First-principles data

Calculations on Ti replacing Hf next to an O vacancy defect in monoclinic hafnia (No. 14) (charge +1, spin 1/2, on the O site with 3 Hf at a mean 2.08 Å, about C1 symmetry, nucleus: Ti with 6 O at 1.96 to 2.28 Å, part of the defect and with the most spin) with DD-PBE0 on HSE06 geometries (remark: transition-metal guests' couplings missed their lab check; much of the isotropic part may be the PAW potential's error; the orbital term is left out, and may be large) yield a ⁴⁷Ti Fermi contact term a_iso of 24.0 MHz.
Calculations on S-substituted wurtzite ZnO(10-10) (1.5 O per nm² replaced, starting from the bare surface) (periodic surface cell, 1.34 nm² in area) with HSE06//r²SCAN+rVV10 yield an E_VBM − E_vac of the slab of -6.67 eV and a lowest unoccupied state of the slab, referenced to the vacuum level of -4.39 eV.
Calculations on polar orthorhombic (Pca21) ZrO2 with Gd on 12.5% of the cation sites and Ta on 12.5% of the cation sites (fully relaxed, single Zr24Gd4Ta4O64 SQS) with GGA-PBEsol yield a mean static dielectric constant at fixed strain of 28.0, an ε_11^S (static, a = long axis) of 23.6, an ε_22^S (static) of 31.0 and a static dielectric tensor component ε_33 at fixed strain, with 3 along the polar axis c of 29.4.
With HSE06 on r²SCAN geometries, we obtain for an O atom (neighbours Zn at 1.95 Å (which has 4 O), Ga at 2.03 Å (5 O), In at 2.15 Å (3 O), In at 2.15 Å (6 O); 3.32 Å from the defect) at an O vacancy (charge +1; the missing O was bonded to 1 In, 1 Ga and 2 Zn; nearest metals In at 1.7 Å, Ga at 2.0 Å, Zn at 2.3 Å, Zn at 2.6 Å and Ga at 3.5 Å) in a-InGaZnO4 (cooling rate 3 K/ps) (remark: a learned potential made the glass; this form is never the stable one in HSE06) a s-projected atomic spin population (PAW sphere) of 0.003 electrons and a p component of the local spin magnetization in the PAW sphere of 0.044 electrons.
With optB88-vdW//rev-vdW-DF2, we obtain for N(CH3)2 transfer from adsorbed CpAl(N(CH3)2)2 to the Al/Ir-terminated IrAl(110) surface to leave adsorbed CpAl(N(CH3)2) (remark: the same calculation in rev-vdW-DF2 missed its lab check) an activation energy (E_a) relative to the adsorbed reactant state of 1.13 eV and an E_TS relative to the gas-phase reactant of -2.24 eV.
With r²SCAN, we obtain for a Zn atom (neighbours O at 1.94, 1.96, 1.98, 2.11 and 2.44 Å; nearest metal Zn at 2.69 Å; 4.85 Å from the defect) at an O vacancy (charge +1; the missing O was bonded to 1 Ga and 2 Zn; nearest metals Zn at 1.4 Å, Ga at 1.8 Å, Zn at 3.0 Å, Zn at 3.3 Å and Ga at 3.4 Å) in amorphous gallium zinc oxide with an atomic Ga:Zn ratio of 1:2 (remark: a learned potential made the glass; this form is never the stable one in HSE06) a s-projected atomic spin population (PAW sphere) of 0.003 electrons, a p component of the local spin magnetization in the PAW sphere of 0.002 electrons and a d-orbital spin population in the atom's PAW sphere of 0.003 electrons.
With ωB97M-V//ωB97X-D3(BJ), we obtain for the gas-phase dissociative electron attachment e⁻ + MnBr(CO) → Mn(CO) + Br⁻ (remark: not checked against measurements; a ligand is only loosely held, with no true bond) a thermochemical threshold at 0 K of 0.04 eV.
Calculations on CHCCH* → CHCC* + H* on Mo(321) with optB88-vdW//rev-vdW-DF2 (remark: not checked against measurements) yield a surface reaction energy ΔE, each adsorbate in its own cell of -0.53 eV.
Calculations on zinc-doped ZrO2 in the polar Pca2_1 phase, Zn on 3.12% of cation sites with compensating V_O on 1.56% of O sites (fully relaxed, single Zr31ZnO63 SQS) with LDA (remark: not checked against measurements) yield a bulk modulus (Voigt–Reuss–Hill average) of 214 GPa and a Hill shear modulus, G_H of 101 GPa.
Calculations on CCHCHCCHO/Ir(111) with rev-vdW-DF2 (remark: this method missed its lab check) yield a formation energy E_f with respect to gaseous CH4, H2O and H2 of 5.20 eV.
With r²SCAN+rVV10, we obtain for Si-doped m-Hf0.5Zr0.5O2 (space group P21/c), 3.12 cat.% Si, with uncompensated O vacancies at 3.12% of O sites (fully relaxed, single Zr16Hf15SiO62 SQS) (remark: not checked against measurements) a bulk modulus (Voigt–Reuss–Hill average) of 161 GPa and a Hill shear modulus, G_H of 87 GPa.
With transition-state theory on optB88-vdW//r²SCAN+rVV10, we obtain for the reaction HfCp(NMe2)3 → Hf(C5H5)(NMe2)2* + NMe2* (HfCp(NMe2)3 = (cyclopentadienyl)tris(dimethylamido)hafnium) at a full inhibitor layer of butyl(dimethylamino)dimethylsilane (bound by SiMe2(nBu)(NMe2) → SiC8H20N* + ½ H2; 2.0 per nm²), less one molecule per cell, on clean tungsten (110) surface (in-plane cell area 1.48 nm², pressure of the gas 10 Pa) (remark: not checked against measurements; from a constrained structure, not a true saddle; other bonds change too; the top may be a constrained point on the way into the layer; with estimated vibrations) a log10 of the site-normalized net reaction rate in s⁻¹ at 150 °C, with competing channels neglected of -6.8, a log10 of the site-normalized net reaction rate in s⁻¹ at 250 °C, with competing channels neglected of -6.8 and a log10 of the site-normalized net reaction rate in s⁻¹ at 350 °C, with competing channels neglected of -6.9.
With LAK + a wind-force scattering model, we obtain for the vacancy-mediated Si self-diffusion jump in calcium disilicide (No. 166) (Si(6c) → Si(6c) jump between equivalent sites, d = 3.87 Å, fractional displacement (0, 1, 0), site with nearest neighbor Si at 2.38 Å) (remark: the same calculation in r2SCAN missed its lab check; may be far off, as the crystal has few carriers; may depend on the cell's size; the calculated sign isn't robust) a wind effective valence times resistivity, K, with the current parallel to the atomic jump (negative sign for a wind force along the electron flow) of -290 μΩ-cm.
With PBE0-D3(BJ)//ωB97X-D3(BJ), we obtain for electron-impact cracking of BH2(NH3) gas to BH2⁺ + NH3 + 2e⁻ (remark: not checked against measurements) a thermochemical threshold at 0 K of 9.87 eV.
With r²SCAN+rVV10, we obtain for the reaction [C11H19O2]* + Ru(tmm)(CO)3 → [C11H19O2]Ru(tmm)(CO)2* + CO (Ru(tmm)(CO)3 = tricarbonyl(trimethylenemethane)ruthenium) at a full inhibitor layer of 2,2,6,6-tetramethyl-3,5-heptanedione (enol) (bound by Hthd + NH2* → C11H19O2* + NH3; 1.7 per nm²) on amorphous Si3N4 with 4.3 NH2 and 4.3 NH per nm² (1.16 nm² cell) (remark: an unconfirmed saddle; one patch of a glass that a learned potential made; the slab has a lower form) a transition-state Ru–O distance (reacting atoms) of 2.73 Å and a transition-state Ru–C distance (reacting atoms) of 2.79 Å.
With ωB97X-D3(BJ), we obtain for gaseous (SiF3)2O⁻ (doublet, anion of: hexafluorodisiloxane) (remark: the ion is at best metastable) a Hirshfeld q_min(F) of -0.30 e, a highest Hirshfeld charge on any F atom of -0.22 e, a Hirshfeld q_min(Si) of 0.32 e, a highest Hirshfeld charge on any Si atom of 0.57 e, an O Hirshfeld charge of -0.40 e and a lowest integrated spin density on a single F atom (Hirshfeld partitioning) of 0.01.
With ωB97M-V without VV10//ωB97X-D3(BJ), we obtain for gaseous Ru(CO)2(PMe3) (name: dicarbonyl(trimethylphosphine)ruthenium) a μ of 6.29 D.
With PBE0-D3(BJ), we obtain for the gas-phase reaction TaF4Cl → TaF3Cl + F a Ta-L bond length in the reactant (L = leaving ligand, bound through F) of 1.872 Å, an overall Wiberg-Mayer bond order between the leaving ligand and the rest of the complex of 0.81, a relaxed force constant of the bond that breaks of 449 N/m, a q_Bader(leaving ligand) in the reactant of -0.67 e and a ΔE_elec for dissociation into unrelaxed fragments of 645 kJ/mol.
With r²SCAN with half a core hole, we obtain for an O atom (neighbours In at 2.07 Å (which has 5 O), In at 2.11 Å (5 O), In at 2.12 Å (5 O)) in amorphous In-Ga-Zn oxide (In:Ga:Zn = 3:1:1) (defect-free, quenched sample 2, 1 eV broadening, energy scale calibrated to ZnO's measured peak) (remark: not checked against measurements; a learned potential made the glass) an absolute height of the 1st of 3 peaks in the oxygen K-edge absorption spectrum of 1.10 Mb, a cross section at the 2nd of 3 maxima in the O K-edge NEXAFS of 0.66 Mb and an O K-edge absorption cross section at the 3rd of 3 peaks of 0.92 Mb.
Calculations on tetragonal (P42/nmc) Hf0.5Zr0.5O2 co-doped with La on 6.25% and Al on 6.25% of the cation sites, with compensating vacancies on 3.12% of the O sites (fully relaxed, single Hf14Zr14La2Al2O62 SQS) with LDA (remark: the same calculation in r2SCAN+rVV10 missed its lab check; the tetragonal cell is distorted, and is tetragonal only on average) yield a mean static dielectric constant at fixed strain of 28.4, a lowest principal clamped static permittivity ε^S of 24.1, an intermediate principal low-frequency dielectric constant at constant strain, ionic plus electronic of 27.5 and an ε_max^S (static, largest principal value) of 33.6.
With r²SCAN-D4//PBE0-D3(BJ), we obtain for the gas-phase reaction [Ta(OH)5]2 → 2 Ta(OH)5 (remark: not checked against measurements) an enthalpy of dissociation at 298 K of 143.7 kJ/mol.
With DLPNO-CCSD(T)/CBS//B3LYP-D4 plus ωB97M-V/SMD solvation with no outer waters and a literature proton hydration energy, we obtain for the reaction [VO(C2H5NO2)(OH)2(H2O)2]⁺ ⇌ [VO2(C2H4NO2)(H2O)] + 2 H2O + H⁺ in aqueous solution (ligand, in any protonation state: glycinate) (remark: the same calculation in ωB97M-V/SMD missed its lab check; the method's mean absolute error on like measurements is 4.4 log units) an acidity constant pK_a at 25 °C of -8.4.
Calculations on the band of the antisymmetric B-H stretch of BH2 bonded to Ge and Si (one mode per cell) at the reacting site after the step BH3(g) → BH2* + H* (at the two atoms of one dimer (bare Si and bare Ge)) on (001) face of silicon (2×1 structure, rest of the surface covered with H) (computational cell 2.4 nm² in area) with rev-vdW-DF2 (remark: the product may have lower forms) yield a harm. freq. of 2499 cm-1.
With HSE06, we obtain for an O atom (bonded to 1 Si at 1.64 Å and 2 Hf at 2.16 to 2.17 Å; 0.1 Å into the amorphous SiO2 from the interface) in a stack of orthorhombic HfO2(100)/amorphous SiO2 stack (remark: one small model of the interface) a q_O (IAO, ground state) of -0.85 e.